DFT results

electron-impact dissociative attachment of WCl$_3$Br gas forming WCl$_2$Br and Cl⁻ by B2GP-PLYP-D3(BJ)//ωB97X-D3(BJ) (remark: not checked against measurements) -> thermochemical threshold energy at 0 K 0.44 eV
amorphous 1:1:2 indium-gallium-zinc oxide, O atom (neighbours Ga at 1.92 Å (which has 4 O), Zn at 1.99 Å (4 O), Zn at 2.06 Å (4 O), In at 2.28 Å (6 O); 2.36 Å from the defect) at an O vacancy holding one H (charge +1; as H on metal; the missing O was bonded to 2 Ga and 1 Zn; nearest metals Ga at 1.7 Å, Ga at 1.9 Å, Zn at 2.0 Å, In at 3.2 Å and Zn at 3.4 Å) by LAK on r2SCAN geometries (remark: such values missed their lab check; a learned potential made the glass) -> quadrupole coupling C_Q of ¹⁷O 2.18 MHz, field-gradient asymmetry η 0.31
substitutional nitrogen impurity (N_O) in amorphous In-Ga-Zn-O of composition In:Ga:Zn = 1:2:1, charge 0, with N bonded to Zn at 2.00 Å, Ga at 2.13 Å, In at 2.22 Å, In at 2.27 Å by r²SCAN (remark: a learned potential made the glass) -> Bader charge of that N -1.19 e
plasma-free, thermal ALD of TiSi$_2$ on the Si-terminated (111) face of its C54 polymorph, dosing TiBr$_4$ before SiH$_3$N(CH$_3$)$_2$, doses: 10 Pa for 2 s then 100 Pa for 10 s, with 5 s purges by a mean-field microkinetic model on r2SCAN+rVV10//rev-vdW-DF2 (worse than guessing on published processes) (remark: this model missed its lab check; some by-products' volatility is assumed; saturation is unsure, as dense layers rebuild the surface; no growth of TiSi2, with solid SiC favoured; that may be false, as this functional puts deposition too far uphill; not yet steady) -> net Si growth per cycle (100 °C) 0.00 atoms/nm², net Ti growth per cycle (100 °C) 0.00 atoms/nm², net Si growth per cycle (400 °C) 0.00 atoms/nm², net Ti growth per cycle (400 °C) 0.00 atoms/nm²
gaseous SnFCl2⁺, singlet, cation of: dichlorofluorotin by ωB97X-D3(BJ) -> zero-point energy 0.126 eV
Si(100)-(2×1):H with one H per dimer atom, etch step (*Si)2(*SiH)SiH + HCl(g) → (*Si)(*SiH)SiHCl + *SiH (HCl breaking the Si-Si back bond; biaxially strained by +2%), 1.23 nm² cell by HSE06-D3(BJ)//r2SCAN+rVV10 (remark: not checked against measurements) -> adsorption energy before reaction (negative if bound) -0.24 eV, reaction energy (from the separated reactants to the product) -0.29 eV
free pair of neutral iron and antimony atoms, lowest electronic state found, head-on collision, by centre-of-mass energy by scalar-relativistic ωB97M-V (remark: not checked against measurements) -> distance of closest approach (at 1000 eV) 0.616 Å, distance of closest approach (at 3000 eV) 0.442 Å
Ru(O)H + O channel of gas-phase RuO$_2$H dissociation by r2SCAN-D4//ωB97X-D3(BJ) (remark: not checked against measurements) -> bond dissociation energy at 0 K 5.41 eV
monoclinic HfO$_2$ (P2$_1$/c), B interstitial, net spin 0 μB at charge +3 and 1 μB at charge +2, in a metastable form at charge +2 by HSE06 + one-dimensional multiphonon theory (remark: one charge is never the lowest (negative U); from an extrapolated curve; near or past the s-wave limit, so it only shows fast capture; such values missed their lab check badly, and real capture can be far faster) -> direct multiphonon capture cross-section at 300 K (electron capture at charge +3) 1.4e-12 cm², direct multiphonon capture cross-section at 150 K (electron capture at charge +3) 3e-12 cm², direct multiphonon capture cross-section at 450 K (electron capture at charge +3) 8.4e-13 cm², direct multiphonon capture coefficient at 300 K (electron capture at charge +3) 1.3e-05 cm³/s, activation energy of the capture cross-section near 300 K (electron capture at charge +3) -0.03 eV
amorphous Al$_2$O$_3$ with 7.2 OH/nm², bis(tert-butylimido)bis(dimethylamido)molybdenum adsorbed on a full inhibitor layer of acetylacetone (enol) (bound by Hacac + OH* → C5H7O2* + H2O; 3.6 per nm²), 1.11 nm² cell by transition-state theory on ωB97M-V//r2SCAN+rVV10 (remark: not checked against measurements; crowded by its periodic images; one patch of a glass that a learned potential made; the slab has a lower form; with estimated vibrations) -> log10 of the rate constant of molecular desorption in s⁻¹ (150 °C) 10.2, log10 of the rate constant of molecular desorption in s⁻¹ (250 °C) 12.0
RuSi (Pm$\bar{3}$m), single Ru self-diffusion hop by the vacancy mechanism, 2.91 Å jump with fractional vector 1, 0, 0 by r²SCAN (remark: not checked against measurements) -> energy barrier 4.03 eV
SiMe3(NHSiMe3) adsorbed on α-quartz SiO2(0001) with 9.7 geminal silanols per nm², coverage 0.70 per nm², intact by RPBE-D3//r2SCAN+rVV10 (remark: the same calculation in r2SCAN+rVV10 missed its lab check) -> adsorption energy (negative if bound) -0.67 eV
IrOCl$_2$ + Cl channel of gas-phase IrOCl$_3$ dissociation by PBE0-D3(BJ)//ωB97X-D3(BJ) (remark: not checked against measurements) -> bond dissociation energy at 0 K 2.09 eV
Cu$_2$O(100) with 5.6 bridging OH per 100 Å² (model for the native oxide on copper), reaction [C2H3O2]* + MoCl5 → Cl* + [C2H3O2]MoCl4* at a full inhibitor layer of acetic acid (bound by AcOH + OH* → C2H3O2* + H2O; 5.6 per nm²), 1.43 nm² cell, gas at 10 Pa by transition-state theory on HSE06-D3(BJ)//r2SCAN+rVV10 (remark: not checked against measurements; from a constrained structure, not a true saddle; its electronic state is in doubt; the product can fall back, so it assumes a further step that takes 1 s; the top may be a constrained point on the way into the layer; with estimated vibrations) -> log10 of the net rate per site in s⁻¹, ignoring competing reactions (250 °C) -2.9, log10 of the net rate per site in s⁻¹, ignoring competing reactions (400 °C) -5.1, log10 of the net rate per site in s⁻¹, ignoring competing reactions (550 °C) -6.6
Al-substituted Pbca Hf$_{0.5}$Zr$_{0.5}$O$_2$ (antipolar orthorhombic), Al/(all cations) = 18.8%, compensating O vacancy site fraction = 4.69%, stress-free, one quasi-random Hf13Zr13Al6O61 cell by r2SCAN+rVV10 -> volume per cation site 32.24 Å³
Ta$_2$Si (I4/mcm), Ta lattice sites left vacant at random, 6.2 per 100 lattice sites, or 9% of the Ta sites by GGA-PBEsol -> root-mean-square displacement of the atoms from their lattice sites 0.10 Å, largest principal strain against the perfect crystal at equal volume (in any cell, uncertain by up to 2 points) 0.2 %
InGaZnO$_4$ quenched into the amorphous state at 270 K ps⁻¹, O atom (bonded to 1 In, 1 Ga and 1 Zn; 3.32 Å from the defect) at an O vacancy holding one H (charge +1; as H on metal; the missing O was bonded to 2 In, 1 Ga and 1 Zn; nearest metals Ga at 1.8 Å, Zn at 2.2 Å, In at 2.6 Å, In at 2.8 Å and Ga at 3.3 Å) by r²SCAN (remark: such values missed their lab check; a learned potential made the glass) -> quadrupole coupling C_Q of ¹⁷O 4.57 MHz, field-gradient asymmetry η 0.39
amorphous Y$_2$Si$_2$O$_7$ with one added Cu atom, charge -1, mean over cells' lowest sites by r²SCAN (remark: this method missed its lab check; a learned potential made the glass) -> distance from Cu to its nearest atom 1.93 Å
Rh (Fm$\bar{3}$m), freestanding 1.14 nm (100) film, 6 atomic layers, with 6.9 O atoms/nm² adsorbed in an ordered layer on the top face, 300 K, current along [011] by RPBE on rescaled r2SCAN geometries (remark: not checked against measurements) -> ballistic conductance per width (Fermi level shifted by -0.2 eV) 19.6 G₀/nm, ballistic conductance per width (Fermi level shifted by -0.1 eV) 19.6 G₀/nm, ballistic conductance per width (Fermi level shifted by +0.1 eV) 18.9 G₀/nm, ballistic conductance per width (Fermi level shifted by +0.2 eV) 19.6 G₀/nm
4H-SiC, Ir at the Si position, on the 2b site with 4 C neighbours at a mean 1.89 Å by r²SCAN (remark: the spin is unsure) -> unpaired electrons (charge +1) 0.0, unpaired electrons (charge 0) 1, unpaired electrons (charge -1) 2, unpaired electrons (charge -2) 3, local moment on the Ir atom (charge 0, in its PAW sphere) 0.38 μB, local moment on the Ir atom (charge -1, in its PAW sphere) 0.75 μB
Co (P6$_3$/mmc), W_Co at the prismatic ⟨a⟩ edge dislocation, Burgers vector 1/3⟨11-20⟩, line along [0001], glide plane (1-100), one defect per 8.2 Å of line by RPBE -> distance from W to its nearest atom (at the core) 2.48 Å, Löwdin charge of W (at the core) -0.10 e, Hirshfeld moment of W (at the core) 0.56 μB, distance of its best site from the core's centre 1.3 Å, excess Voronoi volume of its best site in the clean core 18.3 %
the aqueous cleavage of the Si-O bond of SiF3-OSi(OH)3 (a cluster model of SiO2) by H2F3⁻, 3 further explicit waters, etchant at 1 mol/L, associative path by LC-ωPBE-D3(BJ)/SMD//B3LYP-D4 (remark: this method missed its lab check) -> Gibbs energy barrier at 25 °C (largest rise from the reactants or any minimum reached first) 21.2 kJ/mol, log10 of the Eyring rate per bond in s⁻¹ (25 °C, 1 mol/L of etchant) 9.1
reaction Ru(acac)2(CO)* → Ru(acac)2* + CO* on Ru(10-11), acac: acetylacetonate by harmonic transition-state theory on rev-vdW-DF2 (remark: this method missed its lab check on barriers; an earlier saddle may be higher; no saddle was found on the path) -> log10 of the forward rate constant in s⁻¹ (200 °C) 11.2, log10 of the forward rate constant in s⁻¹ (300 °C) 11.8, log10 of the forward rate constant in s⁻¹ (400 °C) 12.2, log10 of the backward rate constant in s⁻¹ (300 °C, per site at unit coverages) 10.8
amorphous 1:3:6 indium-gallium-zinc oxide, O atom (bonded to 1 Ga and 3 Zn at 1.87 to 2.03 Å), defect-free, quenched sample 2 by r2SCAN with semicore states (remark: such values missed their lab check; a learned potential made the glass; the sign means little, as η is near 1) -> quadrupole coupling C_Q of ¹⁷O -1.42 MHz
C$_2$H$_2$ adsorbed on the Ni(111) surface by r2SCAN+rVV10//rev-vdW-DF2 (remark: the same calculation in rev-vdW-DF2 missed its lab check on binding energies) -> harmonic free energy of adsorption at 10 Pa (200 °C) -1.76 eV, harmonic free energy of adsorption at 10 Pa (300 °C) -1.51 eV, harmonic free energy of adsorption at 10 Pa (400 °C) -1.25 eV
gas-phase reaction [CH3][N]1[SiH]2[N]([CH3])[C]12[CH3] → [CH3][N]1[SiH]2[N][C]12[CH3] + CH3 by optB88-vdW//PBE0-D3(BJ) -> reaction enthalpy at 298 K 272.8 kJ/mol
gaseous hexafluoroacetylacetone (enol) (Hhfac), O atom (bonded to C; accepting an H bond from O), isolated molecule by HSE06 ΔSCF on r2SCAN+rVV10 geometries -> core-level O 1s binding energy (from the vacuum level, calibrated to one measured line) 538.91 eV, core-level O 1s binding-energy shift (relative to O bonded to 2 H in gaseous H2O) -0.99 eV
conversion of adsorbed IrCl(CO)$_3$ and adsorbed AlH$_2$ into adsorbed Ir(CO)$_3$ and adsorbed AlH$_2$Cl on Al/Ir-terminated IrAl(110) by r2SCAN+rVV10//rev-vdW-DF2 (remark: this method puts whole depositions too far uphill; a bond is so stretched that an adsorbate may be little more than its pieces) -> reaction energy (each species adsorbed separately) -1.53 eV
aqueous cleavage of the Hf-O bond of Hf(OH)3-OZr(OH)3 (a cluster model of doped or mixed HfO2) by acid hydrolysis with H3O⁺, 3 further explicit waters, etchant at 1 mol/L, hydrolysis by ωB97M-V/SMD//B3LYP-D4 (remark: this method missed its lab check; the metal has fewer neighbors than in many solids, so may react far more easily than its film; the metal may hold too few waters; ωB97M-V's barriers on metals are below measured ones; forms with a further bridge, which can be much lower, were left out) -> Gibbs energy barrier at 25 °C (largest rise from the reactants or any minimum reached first) 60.0 kJ/mol, log10 of the Eyring rate per bond in s⁻¹ (25 °C, 1 mol/L of etchant) 2.3
Ti5Si3 (P63/mcm), Al migration by the vacancy mechanism, on Ti's site, paired with a vacancy of Ti by optB86b-vdW on r2SCAN geometries (remark: the same calculation in r2SCAN missed its lab check) -> activation energy of diffusion at a fixed vacancy concentration 2.31 eV
electron-impact dissociative attachment of CH$_3$I gas forming CH$_3$ and I⁻ by ωB97M-V//ωB97X-D3(BJ) (remark: not checked against measurements) -> thermochemical threshold energy at 0 K -0.61 eV
rutile TiO2 with 2 Dy for Ti and 1 O vacancy in 12 formula units, lowest arrangement found, stress-free, space group P1, the ideal rutile cell's axes a ≤ b, single domain at 0 K and fixed strain by GGA-PBEsol (remark: the same calculation in r2SCAN+rVV10 missed its lab check; the rutile cell is partly reconstructed; the rutile cell can't hold a distortion that may lower it; functionals disagree over twofold along one direction; the cell is polar, so this may be a frozen ferroelectric's response; undoped rutile TiO2 comes out much too soft) -> lowest principal static permittivity 21.3, middle principal static permittivity 52.3, highest principal static permittivity 61.9